Calculated properties

- bare wurtzite ZnO(10-10) surface, C atom (in CHO2; bonded to H and 2 O) of reacted HCOOH (split into CHO2 (on Zn) and H (on O)), surface coverage 0.75 nm⁻²: PBEsol ΔSCF on r2SCAN+rVV10 geometries (remark: other products may be lower; less sure, as electrons probably drifted into a level that the hole pulls down) binding energy Eb of the carbon 1s level with respect to the vacuum level of the surface without adsorbates (calibrated to one measured line) 293.39 eV
- amorphous Al3O3N network, reaction Al-O + HCl → Al-Cl + H-O of one molecule with one Al-O bond, single representative site, d(Al–O) = 1.72 Å, attacked Al coordination: 3 O + 1 N, leaving O coordination: 3 Al, ∠Al–O–Al = 109° and 144° to the breaking bond: r2SCAN on r2SCAN+rVV10 geometries (remark: the same calculation in r2SCAN+rVV10 missed its lab check on reaction energies; a learned potential made the glass; other bonds change too; the search is unsure in glasses with a metal; the molecule falls apart with no barrier; the attacked bond doesn't fully break) ΔE_rxn (vs. free molecule + empty glass, negative = favourable) 3.05 eV
- an O vacancy holding one H in amorphous Ga-Sn-Zn oxide (Ga:Sn:Zn = 1:2:4), Fermi level at the conduction band minimum, against ½O2 and ½H2: HSE06 (relaxed in HSE06) (remark: a learned potential made the glass; not checked against measurements) σ(E_f) over sites, q = +1 0.43 eV
- amorphous gallium-zinc oxide (5:1 Ga:Zn), O atom (bonded to 3 Ga; 3.97 Å from the defect) at two interstitial H from a split H2 (charge 0; as one H on metal and a hydroxyl; the metals nearest to either H are Ga at 1.6 Å, Ga at 2.4 Å, Ga at 2.5 Å, Zn at 2.8 Å and Ga at 3.0 Å): HSE06 on r2SCAN geometries (remark: such values missed their lab check; a learned potential made the glass) ¹⁷O quadrupole coupling C_Q (eQV_zz/h) 5.43 MHz
- α-Al2O3 in R-3c, defect pair of Ga at the Al position and Zr at the Al position, charge +1, atom: Zr with 6 O at 1.99 to 2.14 Å, part of the defect: HSE06 ΔSCF on r2SCAN geometries (remark: such values missed their lab check, which had only other elements) Zr 3d core-level shift with respect to Zr_Al in the +1 charge state -0.03 eV
- ScAl in Pm-3m, Ga migration by the vacancy mechanism, starting from Ga on Sc's site and a vacancy of Sc, whose lowest pair has Ga moved to Al's site: optB86b-vdW on r2SCAN geometries (remark: not checked against measurements; the whole cell distorts, so it may depend on the cell's size; an upper bound; activation energies built on it missed their lab check) barrier to long-range 3D migration 1.30 eV, energy of the highest solute–vacancy exchange transition state above the lowest-energy solute–vacancy pair 1.02 eV
- initially bare monoclinic HfO2(-111), after adding 10.7 HF per nm², one impact of a neutral 50 eV Ar atom, incidence along the surface normal, lateral distance 1.26 Å to the H atom 0.3 Å below the top and 1.79 Å to the F atom 0.2 Å below the top, slab temperature 0 K, at peak projectile force: r2SCAN molecular dynamics (remark: the total energy wasn't well conserved; one trajectory, not a mean) projectile kinetic energy 25.90 eV
- dissociation of CH3F* into CH3* and F* on the Si-terminated HfSi(210) surface (lattice parameters b < c < a): optB88-vdW//rev-vdW-DF2 (remark: not checked against measurements) ΔE_rxn (species adsorbed separately) -1.77 eV